DFT results

With DFT (PBEsol), we obtain for hexagonal SrMnS$_{3}$ (P6$_{3}$mc) a net magnetization of 0.58 μB per atom.
Calculations on hexagonal NbMnFe$_{4}$ (P$\bar{6}$m2) with r2SCAN meta-GGA yield a net magnetization of 1.93 μB per atom.